Calculated properties

gallium phosphide (GaP), Ga on the P site (Ga<sub>P</sub>), charge -2, atom: Ga with 4 Ga at 2.33 Å, part of the defect | r2SCAN | ground-state q<sub>Bader</sub>(Ga) -0.09 e | defect-induced change in the Bader charge on gallium -0.89 e
bulk GaP (F-43m) in which 1.56% of the phosphorus sites are occupied by carbon (impurity density 3.9×10²⁰ cm⁻³), periodically doped with neutral impurities, r2SCAN cell parameters from before doping, excluding SOC | r2SCAN (remark: not checked against measurements) | band velocity at the Fermi surface normalized to the undoped band's (corrected for the dopant array's band folding) 0.98 | unfolded-band spectral weight at k<sub>F</sub> 99 % | site-projected band weight on C (Fermi surface) 1.3 % | site-projected band weight at the Fermi surface (replaced atom, before doping) 1.1 %
an N vacancy near the interface of SiO2 on Si3N4, 1.1 Å into the amorphous SiO2 from interface 1, at a site bonded to 3 Si, Fermi level at the VBM of amorphous Si3N4, against N2 molecules | HISS (remark: one site in one model; the defect moves or rebonds away from this site; its rebonding leaves an atom further out short of a bond; not converged with the cell's size; not checked against measurements) | formation energy for a defect charge of 0 2.88 eV
fluorine-terminated m-HfO<sub>2</sub>(-111) with a F surface density of 18.3 nm⁻², reaction Hf(Me2amd)2* + 2 F* → Hf vacancy + HfF2(Me2amd)2(g) (Me2amd = N,N'-dimethylacetamidinate) at a top Hf atom (originally bonded to 6 F; already out on the surface, 6.3 Å from its lattice site), 1.31 nm² supercell with the surface rebuilt | rev-vdW-DF2//r2SCAN+rVV10 (remark: not checked against measurements; includes a rearrangement of the surface; the surface has many rebuilt forms, and lower ones may exist; the surface is metastable, as it has a lower form) | E<sub>des</sub> of the etch product 3.18 eV
the reaction HCOOH* → COOH* + H* on Ir(111) precovered with 2.5 Me-amd per nm², 1.61 nm² cell, Me-amd: N,N'-dimethylacetamidinate | rev-vdW-DF2 | C–H distance in the transition state, breaking bond 1.27 Å | imaginary frequency of the transition state (magnitude, rigid slab) 213 cm⁻¹ | net Bader charge of the adsorbate at the transition state -0.15 e | ZPE(TS) − ZPE(reactant state) -0.08 eV
α-AlF3 [R-3c], Mo on Al's site | DD-RSH-CAM | lower end of the stable charge-state range -3 e
3C-silicon carbide, Fe on the Si site (Fe<sub>Si</sub>), 3C polytype, charge +1, spin 1/2, about D2d symmetry, nucleus: C with 4 Si at 1.88 to 1.89 Å, 3.62 Å from the atom with the most spin, mean of 4 alike | HSE06 (remark: the ground state is unsure; may be spin-contaminated) | smallest-magnitude principal component of the carbon-13 HFC tensor 0.68 MHz | ¹³C hyperfine tensor eigenvalue with the second-largest absolute value 0.98 MHz | largest-magnitude principal value of the ¹³C hyperfine tensor 3.18 MHz | core-polarization contribution to the ¹³C isotropic hyperfine coupling constant 0.02 MHz
In-Ga-Zn oxide (amorphous, 1:4:1 metal atomic ratio), nearest metal to an H on metal at an O vacancy holding one H (charge -1; with two electrons trapped on metals) | HSE06 on r2SCAN geometries (remark: such values missed their lab check; a learned potential made the glass; some sites may ionize in a larger cell; some sites include a lasting rearrangement of the glass; most sites are probably less stable than at charge +1) | magnitude of the ⁷¹Ga quadrupole coupling constant C_Q, averaged over 19 sites where the metal is Ga 23.5 MHz | magnitude of the weakest ⁷¹Ga NMR quadrupolar coupling C_Q among 19 such Ga sites 8.9 MHz | maximum magnitude of C_Q(⁷¹Ga) over 19 such Ga sites 39.6 MHz | site-to-site variation (1σ) in the magnitude of the ⁷¹Ga nuclear quadrupole coupling constant C_Q among 19 gallium sites 8.7 MHz | mean ⁷¹Ga NQCC magnitude C_Q, averaged over the 13 sites bonded to 3 O and 1 H 23.5 MHz | mean ⁷¹Ga NQCC magnitude C_Q, averaged over the 6 sites bonded to 4 O and 1 H 23.5 MHz
β-Ga2O3 [C2/m], Se on O's site, on the O site with 4 Ga neighbours at a mean 2.01 Å, net spin 1 μB at charge +5 and 0 μB at charge +4 | DD-r2SCAN (remark: it has rearranged away from the named sites; one charge is never the lowest (negative U); an unsure charge correction) | (+5/+4) level relative to the valence band maximum 1.20 eV | (+5/+4) level's depth below the conduction band minimum 4.34 eV
zinc-blende GaAs [F-43m], Te on As's site next to a vacancy of Ga, in its lowest form at each charge | HSE06 (remark: the spin is unsure) | (0/-1) level relative to the valence band maximum 0.27 eV | dε(0/-1)/dP, referenced to the VBM -14 meV/GPa | d(E<sub>C</sub> − E<sub>T</sub>)/dp, 0/-1 level 131 meV/GPa
amorphous InGaZnO<sub>4</sub> with an amorphous SiO<sub>2</sub> overlayer (model #2), Si atom (bonded to 1 H at 1.48 Å and 3 O at 1.62 to 1.64 Å; bonded to the added H; 0.8 Å into the amorphous SiO2 from the interface) at an O vacancy with added H (charge +1; 0.1 Å into the amorphous SiO2 from the interface) in a stack | HSE06 ΔSCF (remark: atoms' shifts narrowly missed their lab check; one small model of the interface; includes a wider rearrangement of the stack; the frozen core made Si's shifts 12% too large in test molecules) | E<sub>B</sub>(Si 2p, with defect) − E<sub>B</sub>(Si 2p, same atom without defect) -0.07 eV
monoclinic HfO<sub>2</sub>(-111) with hydroxyl coverages of 2.3 OH/nm² (terminal) and 2.3 OH/nm² (bridging), reaction O-Hf(NEtMe)3* + O → O-HfO(NEtMe)2* + NEtMe (ligand's substitution by a radical; following O-H* + Hf(NEtMe)4 → O-Hf(NEtMe)3* + HNEtMe; the grafted Hf is bonded to two O of the surface), A = 1.31 nm² per surface cell | HSE06-D3(BJ)//r2SCAN+rVV10 (remark: not checked against measurements) | energy of the separated products relative to the separated reactants -2.26 eV | ΔE<sub>rxn</sub> from the separated reactants to the separated products, at the most favourable site found -2.34 eV
amorphous Ga-Zn mixed oxide with a molar Ga-to-Zn ratio of 1:1, O atom (neighbours Ga at 1.85 Å (which has 4 O), Ga at 1.87 Å (4 O), Zn at 2.00 Å (3 O), Zn at 2.43 Å (4 O); 3.48 Å from the defect) at an O vacancy (charge 0; the missing O was bonded to 2 Ga and 1 Zn; nearest metals Ga at 1.4 Å, Zn at 1.8 Å, Ga at 2.1 Å, Ga at 3.3 Å and Zn at 3.3 Å), 1 eV line broadening, absolute energy scale set by the measured peak of ZnO | LAK with a full core hole on r2SCAN geometries (remark: such values missed their lab check; a learned potential made the glass) | oxygen K-edge XAS onset (0.25 Mb cross-section threshold) 532.60 eV | absorption-weighted mean photon energy ⟨E⟩ at the O K edge from 528 to 548 eV 538.76 eV | photon energy at the only peak of the oxygen K-edge X-ray absorption spectrum 536.1 eV
Br-terminated Ge(111) (one Br per surface Ge atom), etch step (*Ge)2GeBr2 → the surface without it + GeBr2(g) (GeBr2 leaving; once the site has reacted with 1 HBr), simulation cell of 1.25 nm² | r2SCAN+rVV10 (remark: includes the relief of any strain from the step before; includes the strain of a crowded layer) | change in supercell dipole along the outward surface normal, from the pre-reaction surface to the post-reaction surface free of gaseous products -0.01 e Å
otherwise clean GaN(10-10) having one indium atom in the nearest like top site not bonded to the site, reaction CH3* + H* → CH4(g) (recombinative desorption) at two bonded surface atoms (Ga-CH3 and N-H), A = 1.32 nm² per surface cell | ωB97M-V//r2SCAN+rVV10 (remark: not checked against measurements) | reaction energy ΔE<sub>r</sub> to the isolated products 1.75 eV | energy change of reaction up to the adsorbed products 1.46 eV | desorption energy of the gaseous product 0.28 eV
bare Ag(100) following oxygen adsorption, 0.8 × 10¹⁴ cm⁻² O added, surface area of 1.33 nm² per cell | r2SCAN+rVV10 (remark: from a provisional projection) | mean ICOHP per O–Ag bond, added O with 4 Ag neighbours -1.33 eV | ⟨ICOBI⟩(O–Ag), added O, CN_Ag = 4 0.21
the reaction PtCl2(CO)2* → PtCl(CO)2* + Cl* on Si-terminated PtSi(011) (axes b < a < c) precovered with 3.8 CH3 per nm², 1.58 nm² cell | r2SCAN+rVV10//rev-vdW-DF2 (remark: the same calculation in rev-vdW-DF2 missed its lab check on clean surfaces' barriers; only an estimate, as no saddle converged; further bonds break past the saddle) | E<sub>TS</sub> − E(gas-phase reactant) -1.93 eV
gaseous BH(OMe)2, name: dimethoxyborane | G0W0@ωB97X-D3(BJ)//ωB97X-D3(BJ) (remark: not checked against measurements) | binding energy of occupied level 12, counted from the highest, with levels of like energy grouped 23.0 eV | binding energy of occupied level 13, counted from the highest, with levels of like energy grouped 31.4 eV | binding energy of occupied level 14, counted from the highest, with levels of like energy grouped 32.3 eV
an As dangling bond (backed by one As, one Ga and one In) with added NH2 near the interface of Al2O3 on As-terminated In0.5Ga0.5As(001), 1.3 Å into the In0.5Ga0.5As from interface 2, the lower As-terminated (001) face of In0.5Ga0.5As against Al2O3 | HISS (remark: one site in one model; the site was built around H, so may be tight; a lower structure may be missing; the passivant also bonds to other atoms; its depth differs with its charge; not checked against measurements) | ΔE of passivation with N<sub>2</sub> and H<sub>2</sub> molecular references at E<sub>F</sub> = E<sub>midgap</sub>(In<sub>0.5</sub>Ga<sub>0.5</sub>As), negative = exothermic -1.09 eV | ΔE<sub>pass</sub> for NH<sub>3</sub> → 1/2 H<sub>2</sub> passivation (exothermic < 0), E<sub>F</sub> at midgap of In<sub>0.5</sub>Ga<sub>0.5</sub>As 0.14 eV
hydroxylated (101) surface of α-cristobalite SiO<sub>2</sub>, 4.9 OH nm⁻², all single silanols, reaction O-Fe(iPr-amd)* + H2S → O-Fe(SH)* + HiPr-amd (co-reactant's ligand exchange; following O-H* + Fe(iPr-amd)2 → O-Fe(iPr-amd)* + HiPr-amd; the grafted Fe is bonded to one O and one OH of the surface; iPr-amd = N,N'-diisopropylacetamidinato), A = 1.63 nm² per surface cell | ωB97M-V//r2SCAN+rVV10 (remark: r2SCAN+rVV10 missed its lab check on barriers) | ΔE‡ (from the adsorbed state) 0.27 eV | saddle-point energy relative to the separated reactants -0.28 eV | E<sub>b</sub>,rev referenced to the adsorbed products 1.25 eV | overall energy barrier including desorption (largest rise from any state to a later one) 1.91 eV
monoclinic intermetallic AuAl [P2<sub>1</sub>/m], interstitial C complexed with an Al vacancy defect (C<sub>i</sub>–Vac<sub>Al</sub>), 2e-site Al vacancy, first neighbor Au at 2.59 Å, β of 92° | LAK + defect scattering theory (remark: not checked against measurements; may depend on the cell's size; only metastable, as the same atoms are lower as a pair) | direction-averaged residual resistivity per atomic percent in the dilute limit 42.5 μΩ cm per at.%
a-InGaZnO<sub>4</sub> with 6.9 surface OH sites per nm², band of the Ga-O stretch of O bonded to Ga and Si (mixed with the Si-O stretch of O bonded to Ga and Si; 2 modes per cell) at the reacting site after the step O-H* + O-SiH3* → (O)2SiH2* + H2 (earlier: SiH3(NiPr2) binds at O-H and loses NiPr2 as HNiPr2), in-plane cell area of 1.2 nm² | PBEsol (remark: not checked against measurements; one small patch, and a learned potential made the glass; the product may have lower forms; rough, from few k-points) | integrated IR absorption intensity per cell, summed over both in-plane polarisations 71 km/mol
hexagonal tungsten carbide (WC) [P-6m2], cleavage along the (01-12) plane, isostructural with WC, split between atomic planes initially 0.41 Å apart, exposing C on one face and W on the opposite face | PBEsol on rescaled r2SCAN geometries (remark: not checked against measurements; may be of another magnetic state) | Griffith work of fracture after relaxation in a 1×1 in-plane cell (both fracture surfaces together) 8.85 J/m2 | unrelaxed cleavage energy (total for both faces) 11.01 J/m2 | ideal cleavage strength (rigid separation, estimated at the opening where the r2SCAN stress peaks) 84.6 GPa
monoclinic scandium aluminum nitride (ScAl<sub>7</sub>N<sub>8</sub>) [Cm], interstitial Au (Au<sub>i</sub>), chemically ordered alloy | DD-RSH-CAM (remark: a lower state may be missing; spin-orbit coupling matters here, and is left out; less sure for a partly filled d or f shell; the carriers may be the host's own; a charge may not be stable; this method missed its lab check) | (+3/+1) level relative to the valence band maximum 0.62 eV | (+3/+1) level's depth below the conduction band minimum 5.38 eV
β-Si<sub>3</sub>N<sub>4</sub>(0001) surface with 6.0 OH and 6.0 NH groups per nm², C atom (in C3H9Si; bonded to 3 H and Si; one of 3 alike) of the adsorbed product of the step O-H* + SiMe3(NMe2) → O-SiMe3* + HNMe2, surface coverage 0.67 nm⁻² | HSE06 ΔSCF on r2SCAN+rVV10 geometries (remark: not checked against measurements; the surface is metastable, as it has a lower form; the product may have lower forms) | shift in carbon 1s binding energy from its value for C bonded to 3 H and one Si in N,N-dimethyltrimethylsilylamine vapour -0.01 eV
gas-phase reaction GeH<sub>4</sub> + CH<sub>3</sub>C(O)OH → GeH<sub>3</sub>OC(CH<sub>3</sub>)(O) + H<sub>2</sub> | r2SCAN-D4//ωB97X-D3(BJ) (remark: the same calculation in ωB97M-V missed its lab check on activation energies) | enthalpy of activation at 298 K (singlet pathway, from separated reactants) 127.0 kJ/mol
alpha-Al2O3 [R-3c], Ca on Al's site next to interstitial Cu, charge +2, spin 1, about C1 symmetry, nucleus: Cu with 6 O at 1.87 to 1.92 Å and 1 Al at 2.27 Å, part of the defect and with the most spin | r2SCAN on HSE06 geometries (remark: transition-metal guests' couplings missed their lab check; much of the isotropic part may be the PAW potential's error; the orbital term is left out, and may be large) | ⁶³Cu isotropic hyperfine constant -248 MHz
amorphous In-Ga oxide (In:Ga = 1:5), O atom (bonded to 1 In and 2 Ga; 2.88 Å from the defect) at an O vacancy (charge 0; the missing O was bonded to 1 In and 2 Ga; nearest metals Ga at 1.4 Å, In at 1.7 Å, Ga at 2.6 Å, Ga at 3.5 Å and Ga at 3.5 Å) | HSE06 on r2SCAN geometries (remark: such values missed their lab check; a learned potential made the glass; includes a lasting rearrangement of the glass) | ¹⁷O quadrupolar coupling constant C_Q 5.46 MHz
hexagonal pentatitanium trisilicide (Ti<sub>5</sub>Si<sub>3</sub>) [P6<sub>3</sub>/mcm], Cd impurity, Δμ<sub>i</sub> ≤ 0 and vacancy E<sub>f</sub> ≥ 0 as the only bounds on the rich limits, no limits from other compounds | r2SCAN (remark: not checked against measurements; this route is in doubt) | equilibrium E<sub>a</sub> for interstitial diffusion from the ground-state site, Ti-rich 2.89 eV | equilibrium E<sub>a</sub> for interstitial diffusion from the ground-state site, Si-rich 3.01 eV
H interstitial near the o-Hf<sub>0.5</sub>Zr<sub>0.5</sub>O<sub>2</sub>(100)/a-Al<sub>2</sub>O<sub>3</sub> interface, 0.2 Å into the orthorhombic Hf0.5Zr0.5O2 from interface 2, bonded to 1 O at charge +1, bonded to 1 Al at charge -1, Fermi level at the VBM of orthorhombic Hf0.5Zr0.5O2, against H2 molecules | r2SCAN (remark: one site in one model; its depth differs with its charge; not checked against measurements) | formation energy for a defect charge of -1 3.75 eV
Si(100)-(2×1) slab with one OH at the same end of every dimer in a row and one H at the opposite end, Cl atom (in a molecule with no bond to the surface; bonded to 3 F) of intact adsorbed ClF3, surface coverage 0.85 nm⁻² | r2SCAN ΔSCF on r2SCAN+rVV10 geometries (remark: the surface is metastable, as it has a lower form; at best metastable, as a reacted form is lower; less sure, as electrons probably drifted into a level that the hole pulls down; a charge-transfer final state, so the main line may lie higher; functionals disagree widely) | Cl 2p3/2 core-level binding energy (CLBE, from the surface's pre-adsorption vacuum level, aligned to one measured peak) 207.16 eV
amorphous In-Ga mixed oxide with a molar In-to-Ga ratio of 2:1, nearest metal to an H on metal at an O vacancy holding two H (charge +2) | LAK on r2SCAN geometries (remark: such values missed their lab check; a learned potential made the glass; some sites include a lasting rearrangement of the glass) | magnitude of the ⁷¹Ga quadrupole coupling constant C_Q, averaged over 5 sites where the metal is Ga 19.4 MHz | magnitude of the weakest ⁷¹Ga NMR quadrupolar coupling C_Q among 5 such Ga sites 13.1 MHz | maximum magnitude of C_Q(⁷¹Ga) over 5 such Ga sites 23.4 MHz | site-to-site variation (1σ) in the magnitude of the ⁷¹Ga nuclear quadrupole coupling constant C_Q among 5 gallium sites 4.2 MHz